Computed values

At the PBEsol level, Hg2STe [P-4m2] (+3% (001) biaxial strain) shows a strain energy of 6.445 meV atom⁻¹ and an average in-plane stress (tensile positive) of 1.127 GPa.

According to PET-OMAD-S+D3(BJ) (machine-learned potential), Mg2Cd3S5 [R-3m] (+1% (10-10) biaxial strain) has a strain energy of 1.698 meV atom⁻¹ and an average in-plane stress (tensile positive) of 1.488 GPa.

At the r2SCAN+rVV10 level, GaSnSe3 [P-31m] (-0.75% (0001) biaxial strain) shows a strain energy of 1.303 meV atom⁻¹ and an average in-plane stress (tensile positive) of -1.063 GPa.

At the WC level, cubic perovskite RbMgCl3 (+1% (110) biaxial strain) shows a strain energy of 1.043 meV atom⁻¹ and an average in-plane stress (tensile positive) of 0.663 GPa.

At the CHGNet 0.3.0 (machine-learned potential) level, CsCl-type NiAl (+4.5% shear, axes [110] and [001]) shows a strain energy of 4.063 meV atom⁻¹ and a σ_shear of 2.595 GPa.

According to r2SCAN+D3(BJ), SrCaI4 [P2/m] (+1% (100) biaxial strain) has a strain energy of 0.817 meV atom⁻¹ and an average in-plane stress (tensile positive) of 0.301 GPa.

According to PET-OMAD-S (machine-learned potential), SnGeSSe [R3m] (+4.5% (0001) biaxial strain, out-of-plane dimension fixed) has a strain energy of 29.91 meV atom⁻¹ and an average in-plane stress (tensile positive) of 4.352 GPa.

At the r²SCAN level, chalcopyrite AgGaSe2 [I-42d] (+2.4% uniaxial strain along [110], other dimensions held) shows a strain energy of 3.906 meV atom⁻¹ and a uniaxial stress (tension positive) of 2.053 GPa.

According to PET-OMAD-S (machine-learned potential), MgPt5 [Cmmm] (+1.5% uniaxial strain along [100]) has a strain energy of 1.705 meV atom⁻¹ and a uniaxial stress (tension positive) of 2.455 GPa.

According to PBEsol, Pb5CdS5Se [P3m1] (ε_[0001] = -1%, uniaxial) has a strain energy of 0.414 meV atom⁻¹ and a uniaxial stress (tension positive) of -0.526 GPa.

At the PBEsol level, RbK2NaBr4 [P2/m] (+1.5% (001) biaxial strain) shows a strain energy of 1.016 meV atom⁻¹ and an average in-plane stress (tensile positive) of 0.312 GPa.

According to r²SCAN, InO [I4/mmm] (+1% (001) biaxial strain) has a strain energy of 1.874 meV atom⁻¹ and an average in-plane stress (tensile positive) of 1.822 GPa.

At the PET-MAD-S 1.6 (machine-learned potential) level, Tl2PdHgCl6 [C2/m] (+3% shear, axes [001] and [010]) shows a strain energy of 0.587 meV atom⁻¹ and a σ_shear of 0.212 GPa.

According to PBEsol+D3, zinc-blende ZnS (+0.5% (111) biaxial strain) has a strain energy of 0.311 meV atom⁻¹ and an average in-plane stress (tensile positive) of 0.843 GPa.

At the PET-OMat-S (machine-learned potential) level, Ti3Mn2Fe [P4/mmm] (-3% biaxial strain in the (001) plane) shows a strain energy of 26.51 meV atom⁻¹ and an average in-plane stress (tensile positive) of -11.33 GPa.

At the SevenNet-0 (machine-learned potential) level, Mg2Zn2SSe3 [P3m1] (+1% uniaxial strain along [11-20]) shows a strain energy of 0.400 meV atom⁻¹ and a uniaxial stress (tension positive) of 0.522 GPa.